DFT results

Al7P2As3Sb2 (space group R3m), -3% (10-10) biaxial strain
functional: r²SCAN
average volume per atom: 23 Å³ per atom

Al5P3BiSb (space group R3m)
functional: HISS
average volume per atom: 24 Å³ per atom

LuCoIrGe2 (space group I-4m2), -1.5% biaxial strain in the (001) plane
functional: r²SCAN+SOC
average volume per atom: 16 Å³ per atom

CuSnAsSe (space group R3m)
functional: LDA
average volume per atom: 23 Å³ per atom

Nb2CuCS2 (space group P3m1)
functional: GGA-PBEsol
average volume per atom: 14 Å³ per atom

Al4HfZrN4 (space group P2/m)
functional: BEEF-vdW
average volume per atom: 12 Å³ per atom

In4GaAs5 (space group Imm2), -1% uniaxial strain along [100]
functional: GGA-PBEsol
average volume per atom: 27 Å³ per atom

MgHfGa2 (space group P4/mmm)
functional: GGA-PBEsol
average volume per atom: 17 Å³ per atom